Simulation summary

| Formula | System | Functional | Remark | Adsorption energy before reaction (negative if bound) [eV] | Reaction energy (from the separated reactants to the separated products) [eV] | Reaction energy (from the separated reactants to the adsorbed products, before desorption) [eV] | Desorption energy of the gaseous product [eV] |
|---|---|---|---|---|---|---|---|
| silicon (111) surface with one Si–H bond per top-layer atom | reaction Si-H* + AlCl3 → Si-AlCl2* + HCl (ligand exchange on a hydrogen-ended surface), simulation box cross-sectional area: 1.15 nm2 | HSE06-D3(BJ)//r2SCAN+rVV10 with a ωB97M-V cluster correction | not checked against measurements | -0.72 | 0.90 | 0.43 | 0.48 |